Computed values

formula, symmetry, system, theory, remark, result
Au, Fm-3m, "in tension along [100], other stresses relaxed", r2SCAN, -, true stress at 1% tensile strain 0.30 GPa; true stress at 2.5% tensile strain 0.85 GPa; true stress at 5% tensile strain 2.09 GPa; true stress at 7.5% tensile strain 3.53 GPa
an isolated pair of neutral Se and In atoms, -, "lowest electronic state found, relative to the separate atoms", scalar-relativistic PBE0, not checked against measurements, interatomic potential at 0.3 Å 10027.2 eV; interatomic potential at 0.35 Å 6773.3 eV; interatomic potential at 0.45 Å 3384.9 eV; interatomic potential at 0.5 Å 2425.5 eV; interatomic potential at 0.6 Å 1354.2 eV; interatomic potential at 0.7 Å 812.4 eV
conversion of [Zr(C3H2O4)(OH)2(H2O)3] to [Zr(C3H2O4)(OH)3(H2O)]⁻ in water by H⁺ dissociation coupled with H2O elimination, -, "ligand, in any protonation state: malonate", r²SCAN-D4/SMD//B3LYP-D4 with no outer waters and a literature proton hydration energy, the same calculation in ωB97M-V/SMD missed its lab check; the method's mean absolute error on like measurements is 4.0 log units, ionisation constant pKa at 25 °C 2.4
gas-phase dissociation WO(OMe)2 → WO(OMe) + OCH3, -, -, B2GP-PLYP-D3(BJ)//ωB97X-D3(BJ), not checked against measurements, bond dissociation energy (BDE) at 0 K 5.10 eV
amorphous oxide with a metal composition of In:Ga:Zn = 3:1:1, -, "In atom (bonded to 6 O at 2.09 to 2.36 Å), defect-free, quenched sample 4", LAK on r²SCAN geometries, "such values missed their lab check, which had only other elements; a learned potential made the glass", ¹¹⁵In nuclear quadrupole coupling constant (C_Q) -258 MHz
dissociation of adsorbed SiH2Cl2 into adsorbed SiH2Cl and Cl on the Si-terminated C54-TiSi2(111) surface precovered with 3.7 N(CH3)2/nm², -, 1.36 nm² cell, harmonic transition-state theory on r²SCAN+rVV10//rev-vdW-DF2, "the same calculation in rev-vdW-DF2 missed its lab check on clean surfaces' barriers; an adsorbed state may be short-lived; it may split as it lands; the layer rearranges into a higher form than its reference, and a lower one may exist", log10(kf/s⁻¹) at 200 °C 0.0; log10(kf/s⁻¹) at 300 °C 2.0; log10(kf/s⁻¹) at 400 °C 3.4
N_O substitutional defect in the TaC(001)/m-HfO2(001)/TaC(001) heterostructure, -, "2.1 Å from the electrode's outer plane at interface 1, at a site bonded to 2 Hf + 1 Ta, 7.5×10¹³ per cm²", PBEsol, one site in one model, ΔN_Bader of the electrode due to the defect (positive for electrons gained) -0.22; Bader charge of the N atom -1.51 e
gas-phase dissociative ionization e⁻ + BBr3(py) → BBr3 + pyridine⁺ + 2 e⁻, -, py: pyridine, PBE0-D3(BJ)//ωB97X-D3(BJ), not checked against measurements, thermodynamic energy threshold E_thr at 0 K 10.23 eV